Task: estimate the r2SCAN ΔSCF on r2SCAN+rVV10 geometries result for a surface Cu atom (bonded to O, and to O of the adsorbate; 0.6 Å below the adsorbate-free surface's top heavy atom) beside intact adsorbed iPrOH on clean Cu2O(111) slab (surface coverage 0.81 nm⁻²) (remark: its lab check passed, but had no case like this; another termination may be more stable; the surface is metastable, as it has a lower form; includes a rearrangement of the slab; less sure for a transition metal in a compound).
Answer: core-level Cu 2p3/2 binding-energy shift (relative to the substrate's own line) 0.30 eV, initial-state part of the Cu 2p3/2 shift (relative to the substrate's own line) -0.21 eV and final-state (screening) part of the Cu 2p3/2 shift (relative to the substrate's own line) 0.51 eV